a mean-field microkinetic model on optB88-vdW//rev-vdW-DF2 (worse than guessing on published processes) predicts that thermal ALD of IrSi on Si-terminated IrSi(011) (axes b < a < c) from Ir(EtCp)(cod), then SiH4, then H2 (doses: 10 Pa for 2 s then 100 Pa for 10 s then 100 Pa for 10 s, with 5 s purges, cod: 1,5-cyclooctadiene) (remark: this model missed its lab check; growth from the precursor alone may be false; the model has no sink for the precursor's carbon, so any that stays limits growth; no growth of IrSi, with solid SiC favoured; that may be false, as this functional puts deposition too far uphill; not yet steady) has a net Ir growth per cycle at 200 °C of 0.00 atoms/nm² and a net Si growth per cycle at 200 °C of 0.0073 atoms/nm². rev-vdW-DF2 predicts that CH3CH2CHCH2 on Ru(0001) (remark: this method missed its lab check) has an adsorption energy (negative values indicate binding) of -1.59 eV and a ΔE_form (ref. CH4(g) and H2(g)) of 1.88 eV. rev-vdW-DF2 gives the Langmuir–Hinshelwood step CH* + O* → C* + OH* on Ir(111) (remark: this method missed its lab check) a ΔE‡ from the separately adsorbed reactants of 1.93 eV. B2GP-PLYP-D3(BJ)//ωB97X-D3(BJ) predicts that the gas-phase dissociative ionization e⁻ + Ag(MeCp) → Ag + MeCp⁺ + 2 e⁻ (remark: not checked against measurements; a ground state's spin is unsure) has a reaction threshold energy from thermochemistry at 0 K of 9.40 eV. r2SCAN+rVV10 predicts that an unsupported 6-cation-layer Hf0.5Zr0.5O2 (110) slab cleaved from the tetragonal P42/nmc phase (Miller indices referred to a 3.6 × 3.6 × 5.2 Å cell, alternating Hf and Zr planes, clean surface) (remark: not checked against measurements; it may have no barrier to the lower form; only metastable) has a surface energy γ (mean of both faces) of 2.19 J m⁻², a total energy relative to the bulk m-phase (P21/c) of 693.1 meV per cation, a relative energy (vs. this slab's lowest-energy structure found) of 175 meV per cation and an absolute vacuum-level difference between the two surfaces of 0.01 eV. rev-vdW-DF2//r2SCAN+rVV10 gives the reaction Zn(hfac)2* → Zn(hfac)2(g) at the added Zn atom (originally bonded to 5 F) on ZnF2(110) + 1 ZnF2 unit (1.65 nm² surface cell) (remark: not checked against measurements; a structure isn't fully relaxed) an E_des of the etch product of 1.78 eV. ωB97M-V//ωB97X-D3(BJ) predicts that formation of the I⁺ fragment ion from gaseous SiHBr2I⁺ by neutral loss of SiHBr2 (remark: not checked against measurements) has a reaction energy for dissociation at 0 K of 3.70 eV. B2GP-PLYP-D3(BJ)//ωB97X-D3(BJ) gives the gas-phase dissociative ionization e⁻ + SnMeBr3 → SnBr3 + CH3⁺ + 2 e⁻ (remark: not checked against measurements) a reaction threshold energy from thermochemistry at 0 K of 12.48 eV.